Computed values

r2SCAN+rVV10 run on GeTe (100) (Fm3̄m)/SiC (100) (F4̄3m), coincidence cell 2 finished: work of separation = 3.81 J/m², shortest distance across = 1.99 Å, interface dipole = -0.0312 eV
r2SCAN+rVV10 run on CuAl₂ (101) (I4/mcm)/TiB (101) (Pnma), coincidence cell 4 finished: work of separation = 3.77 J/m², shortest distance across = 2.16 Å, contact potential = 1.40 eV
r2SCAN+rVV10 run on TiSi₂ (111) (Fddd)/MgO (100) (Fm3̄m) (remark: this method failed a lab check: work of separation) finished: work of separation = 0.556 J/m²
r2SCAN+rVV10 run on ZnRh₂O₄ (111) (Fd3̄m)/BaCO₃ (001) (Pnma) finished: work of separation = 1.48 J/m², shortest distance across = 2.03 Å, interface dipole = 1.81 eV